Calculated properties

r2SCAN+rVV10 run on H/Si₀.₅Ge₀.₅(100)-(2×1) (one H per dimer atom) + 19.6 O(ads) per nm², simulation cell with a 1.23 nm² cross-section parallel to the surface (remark: a rebuilt layer, which a real surface needn't reach; one random arrangement of the alloy) finished: avg. Bader partial charge prior to modification, surface Si binding 4 added O = 0.46 e, final-state mean Bader charge of surface silicon bonded to 4 added O = 3.35 e
r2SCAN+rVV10 run on Si(111)(2×2) + 11.7 Cl/nm², adsorbed on the bare adatom–rest-atom surface, simulation cell with a 1.53 nm² cross-section parallel to the surface (remark: a rebuilt layer, which a real surface needn't reach) finished: average Bader atomic charge before the modification, for lifted surface Si bonded to 3 of the added Cl = 0.13 e, ⟨q_Bader⟩ after modification, lifted surface Si bonded to 3 added Cl = 2.24 e, pre-modification mean bond distance of intact back bonds to Si for lifted surface Si coordinated by 3 added Cl = 2.470 Å, mean interatomic distance r(Si–Si) in the intact back bonds once the surface is modified, for a lifted surface Si with 3 added Cl attached = 2.453 Å
r2SCAN+rVV10 run on Ge(100)-(2×1) whose dimer atoms each bear one Cl, after 12.5 O per nm² have adsorbed, simulation cell with a 1.28 nm² cross-section parallel to the surface (remark: a rebuilt layer, which a real surface needn't reach) finished: average Bader atomic charge before the modification, for lifted surface Ge bonded to 3 of the added O = 0.52 e, ⟨q_Bader⟩ after modification, lifted surface Ge bonded to 3 added O = 2.40 e
r2SCAN+rVV10 run on tetragonal SrTiO₃(001) with SrO termination, initially bare, after uptake of 14.9 HF/nm², simulation cell with a 1.21 nm² cross-section parallel to the surface (remark: a rebuilt layer, which a real surface needn't reach) finished: average Bader atomic charge before the modification, for lifted surface O bonded to 2 of the added H = -1.39 e, ⟨q_Bader⟩ after modification, lifted surface O bonded to 2 added H = -1.29 e, average length on the unmodified surface of the back bonds to Sr that stay intact, for surface O later lifted and bonded to 2 added H = 2.757 Å, average length of the intact O–Sr back bonds after surface modification (lifted surface O bonded to 2 added H) = 2.682 Å
r2SCAN+rVV10 run on bare hexagonal La₂O₃(0001) after exchange of 0.8 O/nm², each for 2 Br, simulation cell with a 1.20 nm² cross-section parallel to the surface finished: avg. Bader partial charge prior to modification, surface La binding 1 added Br = 2.09 e, final-state mean Bader charge of surface lanthanum bonded to 1 added Br = 2.07 e, mean La–O back-bond length before modification, for back bonds that stay intact, surface La bonded to 1 of the added Br = 2.551 Å, mean bond distance from surface La carrying 1 added Br to its back-bonded O neighbours, intact bonds, after modification = 2.524 Å
r2SCAN+rVV10 run on clean Ru(10-10) surface after uptake of 4.4 Br atoms/nm², simulation cell with a 0.92 nm² cross-section parallel to the surface (remark: r2SCAN+rVV10's magnetism here may be an artefact) finished: avg. Bader partial charge prior to modification, surface Ru binding 1 added Br = -0.04 e, final-state mean Bader charge of surface ruthenium bonded to 1 added Br = 0.09 e, pre-modification average Ru–Ru back-bond distance (bonds that remain unbroken) at surface Ru sites that bind 1 added Br = 2.627 Å, mean interatomic distance along intact Ru–Ru back bonds in the modified surface, for surface Ru binding 1 added Br = 2.643 Å
r2SCAN+rVV10 run on initially bare GaN(10-10) surface at HBr coverage of 9.1 nm⁻², simulation cell with a 0.99 nm² cross-section parallel to the surface (remark: a rebuilt layer, which a real surface needn't reach) finished: average Bader atomic charge before the modification, for lifted surface Ga bonded to 4 of the added Br = 1.55 e, ⟨q_Bader⟩ after modification, lifted surface Ga bonded to 4 added Br = 1.40 e
r2SCAN+rVV10 run on initially bare 4H-SiC(11-20) slab + 7.5 S nm⁻², simulation cell with a 1.07 nm² cross-section parallel to the surface finished: avg. Bader partial charge prior to modification, surface Si binding 1 added S = 2.75 e, final-state mean Bader charge of surface silicon bonded to 1 added S = 2.58 e, mean Si–C back-bond length before modification, for back bonds that stay intact, surface Si bonded to 1 of the added S = 1.792 Å, mean bond distance from surface Si carrying 1 added S to its back-bonded C neighbours, intact bonds, after modification = 1.943 Å
r2SCAN+rVV10 run on clean W(110) surface after uptake of 1.2 Br atoms/nm², simulation cell with a 0.85 nm² cross-section parallel to the surface finished: avg. Bader partial charge prior to modification, surface W binding 1 added Br = -0.07 e, final-state mean Bader charge of surface tungsten bonded to 1 added Br = 0.08 e, pre-modification average W–W back-bond distance (bonds that remain unbroken) at surface W sites that bind 1 added Br = 2.717 Å, mean interatomic distance along intact W–W back bonds in the modified surface, for surface W binding 1 added Br = 2.740 Å
r2SCAN+rVV10 run on initially bare rutile SnO2(110), after adsorbing 2.3 HF per nm², 1.29 nm² cell (remark: sensitive to the slab's thickness) finished: avg. Bader partial charge prior to modification, surface O binding 1 added H = -1.22 e, final-state mean Bader charge of surface oxygen bonded to 1 added H = -1.26 e, mean O–Sn back-bond length before modification, for back bonds that stay intact, surface O bonded to 1 of the added H = 1.978 Å, mean bond distance from surface O carrying 1 added H to its back-bonded Sn neighbours, intact bonds, after modification = 2.104 Å
r2SCAN+rVV10 run on F-covered HfN(100) at a coverage of 29.4 F atoms/nm², starting from the clean surface, simulation cell with a 0.81 nm² cross-section parallel to the surface (remark: a rebuilt layer, which a real surface needn't reach; the slab may be too thin) finished: average Bader atomic charge before the modification, for lifted surface Hf bonded to 4 of the added F = 2.04 e, ⟨q_Bader⟩ after modification, lifted surface Hf bonded to 4 added F = 2.61 e, average length on the unmodified surface of the back bonds to N that stay intact, for surface Hf later lifted and bonded to 4 added F = 2.262 Å, average length of the intact Hf–N back bonds after surface modification (lifted surface Hf bonded to 4 added F) = 2.225 Å
r2SCAN+rVV10 run on (010) surface of α-MoO₃ with 10.8 HCl per nm² adsorbed on the clean surface, simulation cell with a 1.29 nm² cross-section parallel to the surface (remark: a rebuilt layer, which a real surface needn't reach; the slab may be too thin) finished: avg. Bader partial charge prior to modification, surface Mo binding 1 added Cl = 2.80 e, final-state mean Bader charge of surface molybdenum bonded to 1 added Cl = 2.73 e, mean Mo–O back-bond length before modification, for back bonds that stay intact, surface Mo bonded to 1 of the added Cl = 1.952 Å, mean bond distance from surface Mo carrying 1 added Cl to its back-bonded O neighbours, intact bonds, after modification = 1.900 Å